{"formula": "Ruddlesden-Popper Sr2HfO4", "sg": "I4/mmm", "case": "Hf on Sr's site", "xc": "r2SCAN with HSE06 band edges", "remark": "further charges may be stable; The perfect crystal gains by a distortion that a defect or a carrier set off in another calculation, so it is probably unstable at 0 K, and these numbers are for the undistorted form; From another starting structure this defect rearranged the whole cell, so a lower form exists, its energies are upper limits, and its levels may be wrong", "N_unpaired (q = +2)": 0.00, "N_unpaired (q = +1)": 1, "N_unpaired (q = 0)": 0.00}
{"formula": "Fe2SiO4", "sg": "R-3", "case": "T/K = 300", "xc": "r2SCAN+U", "median mean free path of heat-carrying phonons [nm]": 28, "median heat-carrier speed [km s⁻¹]": 3.7, "median lifetime of heat-carrying phonons [ps]": 6.4}
{"formula": "zinc blende Ge0.5Si0.5", "sg": "F-43m", "xc": "DFT-r2SCAN", "remark": "signs depend on the cell's orientation", "electro-optic coefficient r41 [pm/V]": 0.09}
{"formula": "LiTi3Se6", "sg": "P-3m1", "xc": "r2SCAN + SOC", "MAE/V [MJ/m³]": -0.084, "E_MCA [meV per magnetic atom]": -0.054, "spin magnetisation [T]": 0.05}
{"formula": "MnRhZnGa", "sg": "F-43m", "xc": "DFT-r2SCAN", "energy above the convex hull [meV per atom]": 15}
{"formula": "Ta2Fe3Ir", "sg": "P63/mmc", "xc": "r2SCAN + SOC", "MAE/V [MJ/m³]": -9.85, "E_MCA [meV per magnetic atom]": -1.7}
{"formula": "Pd9PtGa2", "sg": "P4/mmm", "xc": "DFT-r2SCAN", "Vzz at the Pt nucleus [×10²¹ V/m²]": -6.68, "EFG asymmetry (Pt)": 0.00}
{"formula": "LiAuO2", "sg": "I4122", "xc": "DFT-r2SCAN", "Vzz at the Au nucleus [×10²¹ V/m²]": 25.5, "EFG asymmetry (Au)": 0.40}
{"formula": "NiPtBi", "sg": "P-3m1", "xc": "r2SCAN + SOC", "orbital moment per Bi atom (M ∥ c) [Bohr magnetons]": 0.000, "Ni orbital moment for magnetization along the a axis [Bohr magnetons]": 0.022, "Bi orbital moment for magnetization along the a axis [Bohr magnetons]": 0.002}
{"formula": "CaTa4Se8", "sg": "R-3m", "xc": "DFT-r2SCAN", "visible light transmittance of a 10 nm film [%]": 70}
{"formula": "Ag8Au2Zn3", "sg": "P-1", "xc": "DFT-r2SCAN", "Vzz at the Au nucleus [×10²¹ V/m²]": 8.18, "EFG asymmetry (Au)": 0.67, "magnitude of the Au quadrupole coupling constant [MHz]": 108, "highest Au NQR frequency [MHz]": 58.0}
{"formula": "Ba2(BO3)Br", "sg": "P-3m1", "case": "praseodymium at the barium position (Pr_Ba), Wyckoff position 2d (1/3, 2/3, 0.07), most favorable growth conditions for the defect", "xc": "r2SCAN with HSE06 band edges", "remark": "further charges may be stable", "defect formation enthalpy with the Fermi energy at midgap [eV]": -0.29}
{"formula": "Pbca PdSe2(001) on Pbam PbZrO3(001)", "xc": "r2SCAN+rVV10 with HSE06 band edges", "conduction band offset ΔEc (positive if lower in the substrate) [eV]": -2.29}
{"formula": "Ag2HgGeO4", "sg": "Fmm2", "xc": "HSE06 + SOC", "Seebeck coefficient S (undoped, DOS scattering, 600 K) [μV/K]": -641, "Seebeck coefficient S (undoped, DOS scattering, 900 K) [μV/K]": -409}
{"formula": "Rb3Hg2F9", "sg": "P-3m1", "xc": "DFT-r2SCAN", "Vzz at the Hg nucleus [×10²¹ V/m²]": 6.78, "EFG asymmetry (Hg)": 0.39, "magnitude of the Hg quadrupole coupling constant [MHz]": 63.4, "highest Hg NQR frequency [MHz]": 32.5}
{"formula": "melt-quenched amorphous Zr0.1667Si0.1667O0.6667", "case": "interstitial silver atom (Ag_i)", "xc": "DFT-HSE06", "remark": "this method missed its lab check; a learned potential made the glass; only 2 of 6 sites gave a value", "1σ site-to-site variation in the vertical trap level above EV, charge state change +3 to +2 [eV]": 1.70}
{"formula": "Hf4CoGe", "sg": "P4/mcc", "xc": "r2SCAN + SOC", "MAE/V [MJ/m³]": 0.19, "E_MCA [meV per magnetic atom]": 0.13}
{"formula": "TlCaPS4", "sg": "P21/m", "xc": "DFT-HSE06", "calculated smallest direct gap [eV]": 3.07, "calculated Eg (with SOC) [eV]": 2.91, "calculated Eg^dir (with SOC) [eV]": 2.98}
{"formula": "HgGa2Se2", "sg": "R-3m", "xc": "r2SCAN+rVV10", "Vzz at the Hg nucleus [×10²¹ V/m²]": 1.16, "EFG asymmetry (Hg)": 0.00, "magnitude of the Hg quadrupole coupling constant [MHz]": 10.8, "highest Hg NQR frequency [MHz]": 5.42}
{"formula": "ScZrAu", "sg": "Pnma", "case": "197Au Mössbauer spectroscopy", "xc": "DFT-r2SCAN", "QS(Au) [mm/s]": 1.11, "Vzz at the Au nucleus [×10²¹ V/m²]": 9.30, "EFG asymmetry (Au)": 0.89}
{"formula": "VMnRuGa", "sg": "P4mm", "xc": "DFT-r2SCAN", "spin-wave stiffness [meV Å²]": 847, "exchange stiffness [pJ/m]": 13}
{"formula": "PdAuAl2", "sg": "P4/mmm", "case": "197Au Mössbauer spectroscopy", "xc": "DFT-r2SCAN", "QS(Au) [mm/s]": -0.54, "Vzz at the Au nucleus [×10²¹ V/m²]": -5.09, "EFG asymmetry (Au)": 0.00}
{"formula": "amorphous HfO2", "case": "Pd on Hf's site, mean over sites", "xc": "DFT-HSE06", "remark": "this method missed its lab check; a learned potential made the glass", "vertical CTL (-1 → -2) vs. VBM [eV]": 3.43, "EC − Et, vertical transition -1 → -2 [eV]": 2.19, "vertical CTL (-2 → -1) vs. VBM [eV]": 0.68, "EC − Et, vertical transition -2 → -1 [eV]": 4.94, "vertical CTL (-2 → -3) vs. VBM [eV]": 5.11, "EC − Et, vertical transition -2 → -3 [eV]": 0.50}
{"formula": "CdI2-type MnI2", "xc": "r2SCAN0", "remark": "in its own antiferromagnetic order", "total magnetic moment per atom [μ_B/atom]": 0.0}
{"formula": "NiRhIr2", "sg": "Pmm2", "xc": "DFT-r2SCAN", "paramagnetic Curie temperature θp [K]": 65}
{"formula": "K3Au2", "sg": "Immm", "case": "197Au Mössbauer spectrum", "xc": "DFT-r2SCAN", "QS(Au) [mm/s]": -1.26, "Vzz at the Au nucleus [×10²¹ V/m²]": -11.1, "EFG asymmetry (Au)": 0.66}
{"formula": "TiIrSe4", "sg": "C2/m", "xc": "r2SCAN+rVV10", "magnitude of the Ir quadrupole coupling constant [MHz]": 288, "highest Ir NQR frequency [MHz]": 144}
{"formula": "AgCO2", "sg": "P21/c", "xc": "GW (G₀W₀@r2SCAN)", "calculated band gap Eg [eV]": 5.0}
{"formula": "BaSiF6", "sg": "R-3m", "case": "chromium at the silicon position (Cr_Si)", "xc": "r2SCAN with HSE06 band edges", "trap level Et − Ev (1+/2+) [eV]": 0.26}
{"formula": "Fe5Pt6Zn", "sg": "C2/m", "xc": "r2SCAN + SOC", "MAE/V [MJ/m³]": 3.74, "E_MCA [meV per magnetic atom]": 0.78, "μ₀H_K [T]": 7.4, "hardness parameter κ": 1.72, "theoretical (BH)_max [kJ/m³]": 317}
{"formula": "Y4Au2O", "sg": "P21/m", "xc": "DFT-r2SCAN", "P(EF) [%]": 3}
{"formula": "Ti2In5", "sg": "P4/mbm", "xc": "r2SCAN + SOC", "orbital moment per Ti atom (M ∥ c) [Bohr magnetons]": -0.019, "Ti orbital moment for magnetization along the a axis [Bohr magnetons]": -0.027}